Simulation summary

trigonal InGaAlP₃ [P3m1], +1.5% isotropic strain within the (0001) plane
functional: GFN1-xTB (tight binding)
E_strained − E_unstrained: 4.145 meV atom⁻¹
mean in-plane stress σ∥ (positive = tensile): 1.920 GPa

In3Ga2AlSb6 [C222]
functional: r2SCAN
min. optical phonon freq. at Γ (imag. as negative): 47.29 cm-1
lattice thermal conductivity (κxx + κyy + κzz)/3 at 300 K: 13.07 W m-1 K-1
average lattice thermal conductivity of the isotopically pure crystal at 300 K: 13.16 W m-1 K-1

SrNb2O6 [P-31m]
functional: PET-OMat-S+D3(BJ) (machine-learned potential)
single-crystal elastic constant C44: 37.98 GPa
ω_max(Γ) of the simulation cell: 715.4 cm-1
Poisson's ratio (Hill): 0.313
isotropic aggregate VP: 5.685 km s⁻¹
transverse acoustic velocity vT in polycrystalline form: 2.964 km s⁻¹
Debye temperature from elastic wave velocities: 403.9 K

tetragonal Ti₂FeIr₂PdAl₂ [P4̄m2], -1% isotropic strain within the (001) plane
functional: r2SCAN
electronic DOS in a window of about ±0.2 eV centered on the Fermi energy: 0.416 states/eV per atom
spin polarization near the Fermi level: 33.30 %
largest local magnetic moment (spin contribution): 1.503 Bohr magnetons
E_strained − E_unstrained: 1.404 meV atom⁻¹
mean in-plane stress σ∥ (positive = tensile): -1.649 GPa